Calculated properties

Crystal, Case, Method, Remark, Result
"SiH(OH)2-H + H2O2 reaction (Si–H oxidation, aqueous)", "3 further explicit waters, etchant at 1 mol/L, a second alternative to the lowest path found, multistep oxidation", ωB97M-V/SMD//B3LYP-D4, "this method missed its lab check; probably too high, as this functional overestimates saddles with a long O-O bond", Gibbs energy barrier at 25 °C (largest rise from the reactants or any minimum reached first) 131.8 kJ/mol
"breaking of the Al-P bond in a cluster model of AlP, AlCl2(H2O)-PH2, on reaction with OH⁻ in the aqueous phase", "3 further explicit waters, etchant at 1 mol/L, hydrolysis", PBE0-D3(BJ)/SMD//B3LYP-D4, "this method missed its lab check; a lower path may exist; the metal has fewer neighbors than in many solids, so may react far more easily than its film; the metal may hold too few waters; ωB97M-V's barriers on metals are below measured ones", "Gibbs energy barrier at 25 °C (largest rise from the reactants or any minimum reached first) 51.6 kJ/mol; log10 of the Eyring rate per bond in s⁻¹ (25 °C, 1 mol/L of etchant) 3.8"
aqueous oxidation of the Ge-Ge bond of Ge(OGeH3)(GeH3)2-GeH3 (a cluster model of germanium under its native oxide) by H2O2, "3 further explicit waters, etchant at 1 mol/L, an alternative to the lowest path found, multistep oxidation", ωB97M-V/SMD//B3LYP-D4, this method missed its lab check; ωB97M-V's barriers for Ge and SiGe are far above those from measured etch rates, Gibbs energy barrier at 25 °C (largest rise from the reactants or any minimum reached first) 150.4 kJ/mol
the aqueous cleavage of the Si-Si bond of SiH(SiH3)F-SiH3 (a cluster model of silicon) by NH2O⁻, "3 further explicit waters, etchant at 1 mol/L, associative path", ωB97M-V/SMD//B3LYP-D4, this method missed its lab check, "Gibbs energy barrier at 25 °C (largest rise from the reactants or any minimum reached first) 53.0 kJ/mol; log10 of the Eyring rate per bond in s⁻¹ (25 °C, 1 mol/L of etchant) 3.5"